DFT results

BaSiO₃ (Pna2₁) / HSE06 / calculated electronic band gap 6.35 eV
Na2HgSnSe4 (I-4) / HSE06 / calculated electronic band gap 1.98 eV
CsGaCl₄ (I4₁/a) / HSE06 / calculated electronic band gap 6.02 eV
Al₂HfS₄ (P3m1) / HSE06 / calculated electronic band gap 1.45 eV
RbNaPdH2 (P4/nmm) / evGW0 / calculated electronic band gap 1.29 eV
TmAgTe₂ (P3̄m1) / HSE06 (remark: 4f levels left out) / calculated electronic band gap 1.18 eV
PbCeBr₆ (P3̄1c) / HSE06 / calculated electronic band gap 1.78 eV
Tl₃SeF (P2₁/m) / r²SCAN / calculated electronic band gap 0.85 eV
Ca2Bi2TeCl5 (R3m) / r2SCAN+rVV10 / calculated electronic band gap 0.30 eV
Lu6FeSb2 (P-62m) / PBE / calculated electronic band gap 0.00 eV
NbHSe₂ (P6₃/mmc) / optB88-vdW / calculated electronic band gap 1.32 eV
Cu₂NiF₆ (P2₁/c) / r2SCANh / calculated electronic band gap 2.90 eV